{"compound": "Mo₃As", "space_group": "Pm3̄n", "method": "SG4", "formation energy from the elements [eV atom⁻¹]": -0.09}
{"compound": "namansilite (NaMnSi₂O₆)", "method": "r2SCAN+rVV10", "formation energy from the elements [eV atom⁻¹]": -2.72}
{"compound": "Be₃ZnTe₃S", "space_group": "R3m", "method": "PET-MAD-S 1.6 (machine-learned potential)", "formation energy from the elements [eV atom⁻¹]": -0.60}
{"compound": "Hf₂Zr₂C₃", "space_group": "P1̄", "method": "r2SCAN", "formation energy from the elements [eV atom⁻¹]": -1.00}
{"compound": "MgEr₂", "space_group": "I4/mmm", "method": "r2SCAN", "remark": "doubtful", "formation energy from the elements [eV atom⁻¹]": -0.29}
{"compound": "Pd₅Au₂Cu", "space_group": "I4/mmm", "method": "LDA", "remark": "doubtful: it includes the strain energy of another functional's geometry", "formation energy from the elements [eV atom⁻¹]": -0.04}
{"compound": "TiSn₂S₆", "space_group": "R3̄", "method": "r2SCAN+rVV10", "remark": "doubtful: it includes the strain energy of another functional's geometry", "formation energy from the elements [eV atom⁻¹]": -0.84}
{"compound": "MgAsSe₃", "space_group": "R3̄", "method": "PET-OMAD-S+D3(BJ) (machine-learned potential)", "formation energy from the elements [eV atom⁻¹]": -0.45}
{"compound": "Ti₂TaNbMo₁₂", "space_group": "I4/mmm", "method": "r2SCAN", "formation energy from the elements [eV atom⁻¹]": -0.11}
{"compound": "CsPbBiCl₆", "space_group": "P312", "method": "r2SCAN", "formation energy from the elements [eV atom⁻¹]": -1.51}
{"compound": "Pd₃Tl₂Se₂", "space_group": "R3̄m", "method": "rMS-RPBEl", "formation energy from the elements [eV atom⁻¹]": -0.31}
{"compound": "Pd₄Au₃Sn₂", "space_group": "C2/m", "method": "WC", "remark": "doubtful: it includes the strain energy of another functional's geometry", "formation energy from the elements [eV atom⁻¹]": -0.32}
{"compound": "SrCd₆Ag₄", "space_group": "P6̄m2", "method": "HSE06", "formation energy from the elements [eV atom⁻¹]": -0.13}
{"compound": "Ti₅RhPd₄", "space_group": "P4/mmm", "method": "PET-OMat-S (machine-learned potential)", "formation energy from the elements [eV atom⁻¹]": -0.57}
{"compound": "Cr₃Rh₅", "space_group": "Amm2", "method": "SevenNet-l3i5 (machine-learned potential)", "formation energy from the elements [eV atom⁻¹]": -0.14}
{"compound": "KLa₂MnO₅", "space_group": "Immm", "method": "r2SCAN", "formation energy from the elements [eV atom⁻¹]": -2.89}